DFT results

| formula | symmetry | case | functional | remark | result |
|---|---|---|---|---|---|
| β-Si₃N₄ | - | O–Hf complex (Oᵢ–Hf_Si), μ_tot(q = -1) = 1 μB, μ_tot(q = -2) = 0 μB, q = -2 in a metastable atomic configuration | DD-r2SCAN | one charge is never the lowest (negative U); such values missed their lab check | emission FWHM at 0 K for electron capture in charge state -1 0.69 eV; free-to-bound emission linewidth at 0 K (hole capture in charge state -2) 0.53 eV |
| wurtzite AlN | P6₃mc | substitutional Na on the Al site (NaAl), μ_tot(q = 0) = 2 μB, μ_tot(q = -1) = 1 μB, q = -1 in a metastable atomic configuration | HISS | such values missed their lab check | emission FWHM at 0 K for electron capture in charge state 0 0.60 eV; free-to-bound emission linewidth at 0 K (hole capture in charge state -1) 0.56 eV |
| α-quartz SiO₂ | - | F–C complex (FO–CO), overall spin moment 1 μB when the defect charge is 0, 0 μB when it is -1 | DD-r2SCAN | such values missed their lab check | emission FWHM at 0 K for electron capture in charge state 0 0.71 eV; free-to-bound emission linewidth at 0 K (hole capture in charge state -1) 0.71 eV |
| corundum (Al₂O₃) | - | vacancy–Ga complex (VO–GaAl), μ_tot(q = +2) = 0 μB, μ_tot(q = +1) = 1 μB, q = +1 in a metastable atomic configuration | r²SCAN | one charge is never the lowest (negative U); such values missed their lab check | emission FWHM at 0 K for electron capture in charge state +2 0.73 eV; free-to-bound emission linewidth at 0 K (hole capture in charge state +1) 0.71 eV |
| C-type Y₂O₃ | - | substitutional Bi on the Y site (BiY), Y site with O coordination number 6 and average bond distance 2.28 Å, supercell moment 1 μB for charge -1, 0 μB for charge -2, metastable atomic arrangement for charge -2 | r²SCAN | one charge is never the lowest (negative U); the host also self-traps holes; such values missed their lab check | free-to-bound emission linewidth at 0 K (hole capture in charge state -2) 0.42 eV |
| beta-Ga₂O₃ | C2/m | H–Ti complex (Hᵢ–Ti_Ga), Ga site with O coordination number 6 and average bond distance 2.00 Å, supercell moment 0 μB for charge +2, 1 μB for charge +1, metastable atomic arrangement for charge +1 | HSE | the pair isn't bound at some charges; the host also self-traps holes; such values missed their lab check | free-to-bound emission linewidth at 0 K (hole capture in charge state +1) 0.58 eV |
| ZnGaInO₄ | P2/m | vacancy–W complex (VZn–WIn), ordered cation arrangement, at the In site with 6 O nearest neighbours, mean distance 2.19 Å, net magnetization 1 μB in charge state +2 and 0 μB in charge state +1 | DD-r2SCAN | such values missed their lab check | emission FWHM at 0 K for electron capture in charge state +2 0.47 eV |
| ZrSiO4 | I41/amd | P on Si's site, net spin 1 μB at charge -2 and 0 μB at charge -3, in a metastable form at charge -2 | HSE | it has rearranged away from the named sites; one charge is never the lowest (negative U); such values missed their lab check | free-to-bound emission linewidth at 0 K (hole capture in charge state -3) 0.56 eV |
| 4H-SiC | - | F–C complex (Fᵢ–C_Si), at a hexagonal (h) Si lattice site, total spin moment 0 μB in the +1 charge state and 1 μB in the 0 charge state | HSE | one charge is never the lowest (negative U); such values missed their lab check | free-to-bound emission linewidth at 0 K (hole capture in charge state 0) 0.46 eV |
| zinc blende BN | - | substitutional Cr on the B site (CrB), overall spin moment 4 μB when the defect charge is -1, 5 μB when it is -2 | DD-r2SCAN | such values missed their lab check | free-to-bound emission linewidth at 0 K (hole capture in charge state -2) 0.56 eV |
| zinc blende InP | - | substitutional Ag on the In site (AgIn), overall spin moment 1 μB when the defect charge is -1, 0 μB when it is -2 | HISS | such values missed their lab check | emission FWHM at 0 K for electron capture in charge state -1 0.14 eV; free-to-bound emission linewidth at 0 K (hole capture in charge state -2) 0.12 eV |
| rutile TiO₂ | P4₂/mnm | substitutional Ni on the Ti site (NiTi), overall spin moment 0 μB when the defect charge is 0, 1 μB when it is -1 | HSE | the same atoms are lower as another defect; the spin is unsure; a lower electronic state was found; depends on the cell's size; such values missed their lab check | emission FWHM at 0 K for electron capture in charge state 0 0.51 eV |
| B4 ZnO | - | substitutional Te on the O site (TeO), overall spin moment 1 μB when the defect charge is +1, 0 μB when it is 0 | HISS | such values missed their lab check | emission FWHM at 0 K for electron capture in charge state +1 0.39 eV; free-to-bound emission linewidth at 0 K (hole capture in charge state 0) 0.37 eV |
| tetragonal SrTiO3 | I4/mcm | Ru on Ti's site, net spin 3 μB at charge +1 and 2 μB at charge 0 | HISS | depends on the cell's size; may include a distortion of the host itself; such values missed their lab check | emission FWHM at 0 K for electron capture in charge state +1 0.60 eV; free-to-bound emission linewidth at 0 K (hole capture in charge state 0) 0.58 eV |
| ZrHfO₄ | Pc | H–W complex (Hᵢ–W_Hf), μ_tot(q = +2) = 1 μB, μ_tot(q = +1) = 2 μB, q = +2 in a metastable atomic configuration | DD-r2SCAN | the pair isn't bound at some charges; the host also self-traps holes; such values missed their lab check | free-to-bound emission linewidth at 0 K (hole capture in charge state +1) 0.56 eV |
| zinc blende SiGe | - | O–vacancy complex (Oᵢ–V_Ge), ordered-alloy cell, N↑ − N↓ equivalent to 1 μB with defect charge -1 and 0 μB with defect charge -2 | HSE | the same atoms are lower as another defect; such values missed their lab check | free-to-bound emission linewidth at 0 K (hole capture in charge state -2) 0.11 eV |